Calculated properties

Calculations on an isolated neutral Ga–Rb atom pair (lowest-energy state found, with respect to the isolated atoms) with scalar-relativistic CCSD(T) (remark: not checked against measurements) yield an interaction energy (0.4 Å apart) of 3504.6 eV, an interaction energy (0.45 Å apart) of 2503.2 eV, an interaction energy (0.5 Å apart) of 1829.3 eV, an interaction energy (0.6 Å apart) of 1048.2 eV, an interaction energy (0.7 Å apart) of 579.6 eV and an interaction energy (0.8 Å apart) of 337.3 eV.

With scalar-relativistic CCSD(T), we obtain for the isolated neutral Ne–Ne diatomic system (lowest-energy state found, with respect to the isolated atoms) (remark: the same calculation in r2SCAN missed its lab check on noble gases' repulsion below 80 eV) an interaction energy (0.8 Å apart) of 66.33 eV, an interaction energy (0.9 Å apart) of 50.97 eV, an interaction energy (1 Å apart) of 36.32 eV, an interaction energy (1.1 Å apart) of 23.84 eV, an interaction energy (1.2 Å apart) of 15.10 eV and an interaction energy (1.3 Å apart) of 9.513 eV.

With scalar-relativistic MP2, we obtain for an isolated pair of neutral P and Ni atoms (lowest electronic state found, relative to the separate atoms) (remark: not checked against measurements) an interaction energy (1.1 Å apart) of 30.02 eV and an interaction energy (1.2 Å apart) of 17.32 eV.

Calculations on an isolated neutral Xe–Tl atom pair (lowest-energy state found, with respect to the isolated atoms) with scalar-relativistic CCSD(T) (remark: not checked against measurements; lacks spin-orbit coupling, which matters here) yield an interaction energy (1.2 Å apart) of 165.4 eV, an interaction energy (1.3 Å apart) of 111.3 eV, an interaction energy (1.4 Å apart) of 76.31 eV, an interaction energy (1.5 Å apart) of 53.14 eV, an interaction energy (1.6 Å apart) of 37.48 eV and an interaction energy (1.8 Å apart) of 19.16 eV.

Calculations on an isolated pair of neutral Ar and Sc atoms (lowest electronic state found, relative to the separate atoms) with scalar-relativistic LDA (remark: not checked against measurements) yield an interaction energy (0.5 Å apart) of 842.0 eV, an interaction energy (0.6 Å apart) of 509.8 eV, an interaction energy (0.7 Å apart) of 324.3 eV, an interaction energy (0.8 Å apart) of 202.3 eV, an interaction energy (0.9 Å apart) of 126.8 eV and an interaction energy (1 Å apart) of 83.61 eV.

With scalar-relativistic MP2, we obtain for an isolated neutral Ba–Au atom pair (lowest-energy state found, with respect to the isolated atoms) (remark: not checked against measurements) an interaction energy (1.6 Å apart) of 24.68 eV, an interaction energy (1.8 Å apart) of 9.482 eV, an interaction energy (2 Å apart) of 2.536 eV, an interaction energy (2.2 Å apart) of -0.665 eV and an interaction energy (2.4 Å apart) of -2.149 eV.

With scalar-relativistic CCSD(T), we obtain for an isolated neutral Ar–In atom pair (lowest-energy state found, with respect to the isolated atoms) (remark: not checked against measurements) an interaction energy (0.3 Å apart) of 6179.9 eV, an interaction energy (0.35 Å apart) of 4203.0 eV, an interaction energy (0.4 Å apart) of 2946.9 eV, an interaction energy (0.45 Å apart) of 2137.4 eV, an interaction energy (0.5 Å apart) of 1593.8 eV and an interaction energy (0.6 Å apart) of 942.2 eV.

With scalar-relativistic PBE0, we obtain for an isolated pair of neutral B and Mg atoms (lowest electronic state found, relative to the separate atoms) (remark: not checked against measurements) an interaction energy (0.3 Å apart) of 690.6 eV, an interaction energy (0.35 Å apart) of 496.0 eV, an interaction energy (0.4 Å apart) of 360.1 eV, an interaction energy (0.45 Å apart) of 264.3 eV, an interaction energy (0.5 Å apart) of 196.5 eV and an interaction energy (0.6 Å apart) of 113.4 eV.

Calculations on an isolated neutral K–Ta atom pair (lowest-energy state found, with respect to the isolated atoms) with scalar-relativistic ωB97M-V (remark: not checked against measurements) yield an interaction energy (0.7 Å apart) of 597.7 eV, an interaction energy (0.8 Å apart) of 362.9 eV and an interaction energy (0.9 Å apart) of 225.7 eV.

With scalar-relativistic PBE0, we obtain for an isolated neutral Fe–Pb atom pair (lowest-energy state found, with respect to the isolated atoms) (remark: not checked against measurements; lacks spin-orbit coupling, which matters here) an interaction energy (1 Å apart) of 189.8 eV, an interaction energy (1.1 Å apart) of 124.1 eV, an interaction energy (1.2 Å apart) of 81.62 eV, an interaction energy (1.3 Å apart) of 53.41 eV, an interaction energy (1.4 Å apart) of 35.13 eV and an interaction energy (1.5 Å apart) of 22.58 eV.

Calculations on an isolated neutral Tc–W atom pair (lowest-energy state found, with respect to the isolated atoms) with scalar-relativistic MP2 (remark: not checked against measurements; lacks spin-orbit coupling, which matters here; far from CCSD(T), as second order isn't enough) yield an interaction energy (1.4 Å apart) of 17.77 eV, an interaction energy (1.5 Å apart) of 6.091 eV and an interaction energy (1.6 Å apart) of -2.825 eV.

Calculations on an isolated pair of neutral Zr and Re atoms (lowest electronic state found, relative to the separate atoms) with scalar-relativistic ωB97M-V (remark: not checked against measurements; lacks spin-orbit coupling, which matters here) yield an interaction energy (1.8 Å apart) of -0.154 eV and an interaction energy (2 Å apart) of -2.077 eV.

With scalar-relativistic LDA, we obtain for an isolated neutral W–Ir atom pair (lowest-energy state found, with respect to the isolated atoms) (remark: not checked against measurements) an interaction energy (1 Å apart) of 280.8 eV.

With scalar-relativistic MP2, we obtain for an isolated neutral Pd–In atom pair (lowest-energy state found, with respect to the isolated atoms) (remark: not checked against measurements) an interaction energy (0.9 Å apart) of 390.3 eV, an interaction energy (1 Å apart) of 251.4 eV, an interaction energy (1.1 Å apart) of 163.6 eV, an interaction energy (1.2 Å apart) of 107.3 eV, an interaction energy (1.3 Å apart) of 69.30 eV and an interaction energy (1.4 Å apart) of 43.64 eV.

With scalar-relativistic MP2, we obtain for an isolated neutral Na–Tc atom pair (lowest-energy state found, with respect to the isolated atoms) (remark: not checked against measurements) an interaction energy (0.25 Å apart) of 5473.0 eV, an interaction energy (0.3 Å apart) of 3561.9 eV, an interaction energy (0.35 Å apart) of 2441.5 eV, an interaction energy (0.4 Å apart) of 1748.8 eV, an interaction energy (0.45 Å apart) of 1285.1 eV and an interaction energy (0.5 Å apart) of 944.4 eV.

With scalar-relativistic MP2, we obtain for an isolated pair of neutral P and Cs atoms (lowest electronic state found, relative to the separate atoms) (remark: not checked against measurements) an interaction energy (0.45 Å apart) of 1994.2 eV, an interaction energy (0.5 Å apart) of 1499.1 eV, an interaction energy (0.6 Å apart) of 896.4 eV, an interaction energy (0.7 Å apart) of 544.5 eV, an interaction energy (0.8 Å apart) of 346.9 eV and an interaction energy (0.9 Å apart) of 233.6 eV.

With scalar-relativistic PBE0, we obtain for an isolated pair of neutral H and C atoms (lowest electronic state found, relative to the separate atoms) (remark: not checked against measurements) an interaction energy (0.25 Å apart) of 128.8 eV, an interaction energy (0.3 Å apart) of 89.63 eV, an interaction energy (0.35 Å apart) of 63.14 eV, an interaction energy (0.4 Å apart) of 44.58 eV, an interaction energy (0.45 Å apart) of 31.30 eV and an interaction energy (0.5 Å apart) of 21.68 eV.

Calculations on an isolated pair of neutral P and Ru atoms (lowest electronic state found, relative to the separate atoms) with scalar-relativistic CCSD(T) (remark: not checked against measurements) yield an interaction energy (0.5 Å apart) of 1225.5 eV, an interaction energy (0.6 Å apart) of 702.7 eV, an interaction energy (0.7 Å apart) of 428.0 eV, an interaction energy (0.8 Å apart) of 267.4 eV, an interaction energy (0.9 Å apart) of 166.0 eV and an interaction energy (1 Å apart) of 100.9 eV.

Calculations on an isolated neutral Ge–Cd atom pair (lowest-energy state found, with respect to the isolated atoms) with scalar-relativistic Hartree-Fock (remark: not checked against measurements) yield an interaction energy (1.4 Å apart) of 30.10 eV, an interaction energy (1.5 Å apart) of 20.05 eV, an interaction energy (1.6 Å apart) of 13.46 eV, an interaction energy (1.8 Å apart) of 6.037 eV, an interaction energy (2 Å apart) of 2.525 eV and an interaction energy (2.2 Å apart) of 0.855 eV.

Calculations on an isolated neutral Ar–Sb atom pair (lowest-energy state found, with respect to the isolated atoms) with scalar-relativistic r2SCAN (remark: not checked against measurements) yield an interaction energy (3.25 Å apart) of 0.152 eV, an interaction energy (3.5 Å apart) of 0.061 eV and an interaction energy (3.75 Å apart) of 0.020 eV.

With scalar-relativistic ωB97M-V, we obtain for an isolated neutral Cl–La atom pair (lowest-energy state found, with respect to the isolated atoms) (remark: not checked against measurements) an interaction energy (0.6 Å apart) of 944.4 eV, an interaction energy (0.7 Å apart) of 568.8 eV, an interaction energy (0.8 Å apart) of 368.5 eV, an interaction energy (0.9 Å apart) of 246.9 eV, an interaction energy (1 Å apart) of 168.7 eV and an interaction energy (1.1 Å apart) of 114.9 eV.

Calculations on an isolated pair of neutral K and In atoms (lowest electronic state found, relative to the separate atoms) with scalar-relativistic MP2 (remark: not checked against measurements) yield an interaction energy (2.2 Å apart) of 2.310 eV, an interaction energy (2.4 Å apart) of 1.091 eV, an interaction energy (2.6 Å apart) of 0.449 eV, an interaction energy (2.8 Å apart) of -0.016 eV and an interaction energy (3 Å apart) of -0.288 eV.

Calculations on an isolated neutral Zn–Mo atom pair (lowest-energy state found, with respect to the isolated atoms) with scalar-relativistic MP2 (remark: not checked against measurements) yield an interaction energy (0.7 Å apart) of 581.3 eV, an interaction energy (0.8 Å apart) of 340.0 eV, an interaction energy (0.9 Å apart) of 209.3 eV, an interaction energy (1 Å apart) of 133.0 eV, an interaction energy (1.1 Å apart) of 85.73 eV and an interaction energy (1.2 Å apart) of 55.89 eV.

Calculations on an isolated pair of neutral Ne and Rb atoms (lowest electronic state found, relative to the separate atoms) with scalar-relativistic CCSD(T) (remark: not checked against measurements) yield an interaction energy (0.2 Å apart) of 7143.2 eV, an interaction energy (0.25 Å apart) of 4512.9 eV, an interaction energy (0.3 Å apart) of 2964.2 eV, an interaction energy (0.35 Å apart) of 2019.1 eV, an interaction energy (0.4 Å apart) of 1425.7 eV and an interaction energy (0.45 Å apart) of 1041.4 eV.